Simulation summary

compound	space group	system	theory	remark	result
Ga₂RhV	Fm3̄m, No. 225	spin-paired calculation	r²SCAN	-	volume per atom 13.9 Å³/atom
Bi2CrS4	C2/m	-	r2SCAN+rVV10	-	ρ_calc 6.22 g/cm3; energy above the convex hull of competing phases 88 meV per atom; cohesive energy Ec 3.59 eV/atom; Fermi-level density of states 0.08 per eV per atom
VFeLi₂O₄	I4̄m2, No. 119	-	r2SCAN+U	-	bulk modulus 142 GPa
CeFe2BeB5	Imm2	(011) surface	r²SCAN	-	specific surface energy 2.21 J m⁻²
MgGeO₄H₂	Pm, No. 6	-	HSE06+D3	-	calculated minimum direct band gap 5.62 eV; ρ_calc 4.40 g/cm3; energy above the convex hull of competing phases 33 meV per atom
CdTi2S4	Fd-3m	-	r²SCAN	-	volume per atom 20.5 Å³/atom
BaCaSn2Sb4	Cm	-	r²SCAN	-	ΔEf -0.59 eV/atom
AlSc₄LiSe₈	F4̄3m, No. 216	-	r²SCAN	-	ΔEf -1.74 eV/atom
Sr₂C₃	C2/m, No. 12	-	r²SCAN	-	ΔEf -0.17 eV/atom
Au₂Mn₃La	P6/mmm, No. 191	-	r²SCAN	the magnetic order is undecided	highest magnetic moment on any atom 4.08 μB; saturation magnetization 0.00 T; absolute spin polarisation at the Fermi level 0.00 %; energy gain of the FM state over the most stable alternative spin configuration -110 meV per magnetic atom
VHf₂N₄	Fd3̄m, No. 227	-	r²SCAN	-	volume per atom 12.0 Å³/atom
Cu5AgP2	P4/mmm	-	r2SCAN+rVV10	-	ρ_calc 8.01 g/cm3; energy above the convex hull of competing phases 214 meV per atom; cohesive energy Ec 3.74 eV/atom; Fermi-level density of states 0.31 per eV per atom